DFT results

PtCuAl4 (No. 123), (201) slab / DFT-r2SCAN / surface energy σ 1.49 J/m²
Hf2Al (No. 140), (321) slab / DFT-PBEsol / WF 3.96 eV
MoAs2O7 (No. 14) / DFT-r2SCAN / density 4.07 g/cm^3 / decomposition energy ΔE_d (compound minus competing phases) -1 meV/atom / cohesive energy of the solid 4.70 eV/atom
MnPdO4 (P21/c) / DFT-r2SCAN / bulk modulus K 222 GPa
Ag2HgSiTeS3 (Cm) / DFT-HSE06 / calculated energy gap 1.10 eV
ZnGaPS (No. 160), (01-15) slab / DFT-r2SCAN (remark: may be polar) / surface energy σ 1.00 J/m²
Cu3ZnNi4V16O48 (No. 5) / DFT-HSE06 / density 3.61 g/cm^3 / decomposition energy ΔE_d (compound minus competing phases) 6 meV/atom
CaZn2F6 (No. 162) / DFT-r2SCAN / V/N 12.9 Å3/atom
M-fergusonite terbium niobate / DFT-HSE06 (remark: 4f levels left out) / calculated energy gap 5.22 eV
AgC4N3 (silver tricyanomethanide) (No. 46) / HSE06+D3 / calculated energy gap 4.84 eV
orthorhombic bismuth tantalate / r²SCANh / formation energy -2.42 eV/atom
BaHg3Cd8S12 (No. 1) / HSEsol / magnetization M 0.00 μB/atom